Computed values

Pnma TiSi(001) on P63mc CdS(11-20) / r²SCAN+rVV10 (remark: this method failed a lab check: work of separation) / work of separation 1.14 J/m²
β-Ga2O3/β-AlGa0.5In0.5O3 heterojunction (substrate: β-Al1.25In0.25Ga0.5O3(001)) / a dielectric-dependent hybrid with spin–orbit coupling / electron barrier from the first layer into the second 0.119 eV / calculated first layer's gap 5.149 eV / calculated second layer's gap 5.143 eV
Sb3Ru on amorphous HfO2 / r2SCAN (remark: a learned potential made the glass) / work function of the parted electrode 4.522 eV / unrelaxed work of separation 0.188 J/m²
hexagonal GaN(10-10)/tetragonal SnO2(110) / r²SCAN+rVV10 / work of separation 1.46 J/m² / shortest distance across 1.84 Å / interface dipole -0.99 eV
orthorhombic Ni2Si(100)/tetragonal HfO2(001) / r²SCAN+rVV10 (remark: this method failed a lab check: work of separation) / work of separation 1.58 J/m²
β-Al0.5In0.25Ga1.25O3/β-AlGa0.75In0.25O3 heterojunction (substrate: β-Al0.5In0.25Ga1.25O3(010)) / a dielectric-dependent hybrid with spin–orbit coupling (remark: this method failed a lab check: barrier for holes) / hole barrier from the first layer into the second 0.167 eV
largely disordered Y3Ni on amorphous ZrO2 with 2 O/nm² between them / r²SCAN with HSE06 band edges (remark: a learned potential made the glass; doubtful) / hole barrier 4.414 eV
monoclinic HfTe3(001)/cubic BaZrO3(100) / r²SCAN+rVV10 (remark: this method failed a lab check: work of separation) / work of separation 0.45 J/m²
cubic ScPt3(111)/hexagonal LaZn5(0001) / r²SCAN+rVV10 / work of separation 3.86 J/m² / shortest distance across 2.57 Å / contact potential 0.26 eV
cubic AlAs(110) covered by tetragonal CuAl2(110) / r²SCAN+rVV10 with HSE06 band edges (remark: this method failed a lab check: a barrier's change between two metals on one substrate) / electron barrier 0.85 eV / hole barrier 1.13 eV
Ag(001) in contact with NaF(001) / r²SCAN+rVV10 (remark: this method failed a lab check: a work of adhesion's change between two substrates) / work of separation 0.35 J/m² / work of adhesion (at most twice the metal's surface energy) 0.35 J/m² / contact angle 137 degrees
Pnma Sb2Se3(100) on Fm-3m Rb2PtCl6(110) / r²SCAN+rVV10 with HSE06 band edges / valence offset (film less substrate) 2.26 eV / conduction offset (film less substrate) 0.58 eV
orthorhombic Sb2Se3(100) covered by orthorhombic ZrGe2(010) / r²SCAN+rVV10 with HSE06 band edges (remark: this method failed a lab check: a barrier's change between two metals on one substrate) / electron barrier 0.60 eV / hole barrier 0.74 eV
monoclinic HfO2(10-1) grown on cubic ZnTe(110) / r²SCAN+rVV10 with HSE06 band edges / valence offset (film less substrate) -2.87 eV / conduction offset (film less substrate) 0.76 eV
BaTiO3/KNbO3 heterojunction (substrate: Ba0.5Pb0.5Sn0.5Ti0.5O3(001)) / a dielectric-dependent hybrid with spin–orbit coupling / hole barrier from the first layer into the second 0.034 eV / calculated first layer's gap 3.131 eV / calculated second layer's gap 2.825 eV
tetragonal AlInP2(100) [zincblende (110)] grown on cubic GaAs(110) / r²SCAN+rVV10 with HSE06 band edges (remark: not checked against measurements) / valence offset (film less substrate) -0.71 eV / conduction offset (film less substrate) 0.17 eV; vs experiment: the interface of GaAs with In0.5Al0.5P: valence band offset 0.62 eV (GaAs's edge is the higher), conduction band offset 0.31 eV (In0.5Al0.5P's edge is the higher)
Fe3Si on Si(110) / r²SCAN with HSE06 band edges (remark: this method failed its lab check) / electron barrier 0.40 eV / hole barrier 0.72 eV
TiRu on AlGaN2(000-1) / r2SCAN / interface energy 1.58 J/m²
HfSiO4 covered by RuTa / r2SCAN (remark: a learned potential made the glass; this method failed a lab check: effective work function on HfO₂) / effective work function 4.269 eV
tetragonal CuAlTe2(001) grown on trigonal HfS2(0001) / r²SCAN+rVV10 with HSE06 band edges / valence offset (film less substrate) 0.80 eV / conduction offset (film less substrate) 1.07 eV
Pm-3m YAg(100) on P63/mmc Ru(10-11) / r²SCAN+rVV10 / work of separation 3.96 J/m² / shortest distance across 2.62 Å / contact potential -1.72 eV
orthorhombic CaSc2O4(100) covered by hexagonal Pd2Si(0001) / r²SCAN+rVV10 with HSE06 band edges (remark: this method failed a lab check: a barrier's change between two metals on one substrate) / electron barrier 2.38 eV / hole barrier 2.81 eV
tetragonal InGaP2(001) [zincblende (100)] grown on tetragonal MgGeP2(001) / HSE06 (remark: not checked against measurements) / valence offset (film less substrate) 0.25 eV / conduction offset (film less substrate) -0.03 eV
Au(111) in contact with corundum-structured Al2O3(0001) / r²SCAN+rVV10 with HSE06 band edges / electron barrier 5.96 eV; vs experiment: Au on Al2O3 (amorphous): Schottky barrier for electrons 4.1 eV (ALD film on (100) Si, not crystallized, internal photoemission)